* Mg8B5N10I [No. 74], Be_B defect, site multiplicity 8, Wyckoff letter h, frac. coords 0 0.11 0.1: HSE (remark: further charges may be stable) E(1-/0) - E_VBM 0.94 eV, E_CBM - E(1-/0) 2.99 eV
* LaMgPtGe2 [I-4m2], (103) surface, ending in half a plane of Mg over Ge and, on the other side, ending in half a plane of Mg over Pt: r²SCAN surface energy γ̄ (mean of top and bottom surfaces) 1.07 J m-2, tensile surface stress averaged over both faces and all in-plane directions 1.1 N/m
* lutetium copper silicide (LuCuSi) [No. 194], (0001) surface plane, terminated by half a plane of Lu over CuSi: r²SCAN mean of the two principal surface stresses (tension positive) -0.1 N/m
* CuAu-I ordered InGaAs2 [P-4m2], Si on Ga's site next to interstitial H, an ordered alloy: HSE binding energy E_b (energy released on pairing) for E_F at midgap -0.13 eV, binding energy E_b (energy released on pairing) for E_F at the CBM 0.50 eV, binding energy E_b (energy released on pairing) for neutral pair from neutral constituents 0.50 eV
* uranium cobalt arsenide (UCoAs2) [No. 129]: r²SCAN minimum Co–As interatomic distance 2.41 Å, d_NN(As–As) 2.84 Å, minimum U–As interatomic distance 2.98 Å
* cubic cadmium sulphide [No. 216], Cd_i defect: r2SCAN with HSE06 band edges (remark: further charges may be stable) E(1+/2+) - E_VBM 2.00 eV, E_CBM - E(1+/2+) 0.11 eV, E(0/1+) - E_VBM 2.08 eV, E_CBM - E(0/1+) 0.03 eV
* monoclinic zirconium dioxide, F_O–V_Zr center: PBE0 (remark: the host may rearrange around F_O–v_Zr(0); F_O–v_Zr can rearrange into a lower defect; the host may rearrange around v_Zr(-1); v_Zr can rearrange into a lower defect) binding energy E_b (energy released on pairing) for F_O• + V_Zr′ ⇌ (F_O-V_Zr)× 0.94 eV
* CdSe0.25Te0.75 [P63mc], random alloy: r2SCAN+rVV10 formation energy -0.6 eV per atom
* Cs2HfF6 [P-3m1], (0001) surface, ending in Cs over 3 F, from the bulk band edges: HSE E_vac − E_VBM 9.4 eV
* silver zinc indium sulfide (AgZn2InS4) [No. 121], V_Zn defect: r2SCAN with HSE06 band edges (remark: further charges may be stable) E(0/2+) - E_VBM 0.24 eV, E_CBM - E(0/2+) 1.94 eV, E(1-/0) - E_VBM 0.40 eV, E_CBM - E(1-/0) 1.78 eV, E(2-/1-) - E_VBM 1.05 eV, E_CBM - E(2-/1-) 1.13 eV
* CdGaPS [No. 160], V_S defect: r2SCAN with HSE06 band edges PL band width W(300 K) for electron capture by the +2 state 0.50 eV
* LaSb3Te6 [No. 11], V_Te defect, 2e site at (0.13, 0.25, 0.48), most favorable growth conditions for the defect: r2SCAN+rVV10 with HSE06 band edges (remark: further charges may be stable) defect formation energy at mid-gap 1.32 eV
* zinc beryllium telluride (ZnBeTe2) [No. 31], V_Be defect: r2SCAN+rVV10 with HSE06 band edges (remark: further charges may be stable) E(2-/1-) - E_VBM 0.41 eV, E_CBM - E(2-/1-) 2.16 eV
* copper mercury indium sulfide (CuHg2InS4) [No. 31], V_S defect, Wyckoff position 2a (0, 0.16, 0.65): r2SCAN with HSE06 band edges (remark: further charges may be stable) E(0/2+) - E_VBM 0.28 eV, E_CBM - E(0/2+) 0.44 eV
* germanium, N_Ge–Sb_Ge center: HSE binding energy E_b (energy released on pairing) for N_Ge′ + Sb_Ge• ⇌ (N_Ge-Sb_Ge)× 1.08 eV
* Ba0.65Sr0.35MoO4 [I41/a], random alloy: r²SCAN average Ba–O nearest-neighbor distance 2.75 Å, average Sr–O nearest-neighbor distance 2.64 Å
* CaTaO2N [Pmc21], (110) surface, ending in O (out of Ca2ON) over Ta, ON, Ca2N (out of Ca2ON) and O, from the bulk band edges: r²SCAN E_vac − E_VBM 3.9 eV
* β-silicon nitride [No. 176], Hf_Si–O_N center: HSE (remark: the host may rearrange around Hf_Si–O_N(-1)) E(1-/1+) - E_VBM 3.80 eV, E_CBM - E(1-/1+) 1.97 eV, E(3-/1-) - E_VBM 4.42 eV, E_CBM - E(3-/1-) 1.35 eV
* barium indium selenide (BaIn2Se4) [No. 70], Se_In defect, site multiplicity 32, Wyckoff letter h, frac. coords 0.09 0.3 0.25: r2SCAN+rVV10 with HSE06 band edges (remark: further charges may be stable) E(2+/3+) - E_VBM 0.14 eV, E_CBM - E(2+/3+) 2.53 eV, E(1+/2+) - E_VBM 0.15 eV, E_CBM - E(1+/2+) 2.52 eV, E(0/1+) - E_VBM 1.02 eV, E_CBM - E(0/1+) 1.65 eV
* Ba3Te4O11 [No. 2], (001) surface plane, terminated by Te over BaO3: r²SCAN mean of the two principal surface stresses (tension positive) 0.2 N/m
* rubidium iron sulfide (Rb4Fe2S5) [No. 2], (001) surface plane, terminated by S over Rb: r2SCAN+rVV10 γ_surf 0.4 J m-2
* NiAs-type aluminium phosphide [No. 194], (10-10) surface plane, terminated by P over 2 Al: r²SCAN mean of the two principal surface stresses (tension positive) 1.0 N/m
* Ni2Pt intermetallic [No. 12], (11-2) surface plane, terminated by Ni2Pt over Ni2Pt: r²SCAN γ_surf 1.8 J m-2
* wolframite indium niobate, W_Nb defect: DD-RSH-CAM free-to-bound emission linewidth at 300 K (hole capture in charge state 0) 0.73 eV
* AgPb4O4Cl [No. 85]: r2SCAN+rVV10 minimum Pb–O interatomic distance 2.22 Å, minimum Ag–O interatomic distance 2.46 Å, minimum Ag–Cl interatomic distance 2.54 Å
* ordered In0.5Ga0.5N [No. 122], self-trapped hole (STH): r²SCAN (remark: no self-trapped carrier was found) self-trapping energy 0.00 eV
* plutonium ruthenium boride (PuRuB2) [No. 62], (100) surface plane, terminated by Ru over 2 B: r²SCAN shift of the outer Ru atoms toward the vacuum, relative to the slab midplane -0.20 Å
* Ba5Sb4 [Cmce], Sn on Sb's site, site 8f at 0 0.11 0.61: HSE (remark: further charges may be stable) E(1-/0) - E_VBM 0.11 eV, E_CBM - E(1-/0) 0.62 eV
* Cu2HgSnSe4 [Pmn21], (010) surface, ending in 2 Se over 2 Cu: r2SCAN+rVV10 γ_surf 0.3 J m-2
* Mn5Co intermetallic [No. 65], (010) surface plane, terminated by 2 Mn over MnCo: r²SCAN vacuum work function 3.8 eV
* hexagonal GeSb4Te7 [P-3m1], (0001) surface, ending in Te over Sb, Te and Ge, from the bulk band edges: r2SCAN+rVV10 E_vac − E_VBM 4.6 eV
* ordered Hf0.25Zr0.75O2 [No. 121], V_Zr× defect, Wyckoff 4d, x = 0, y = 0.5, z = 0.25, zirconium-rich growth conditions: r²SCAN formation energy E_f 14.7 eV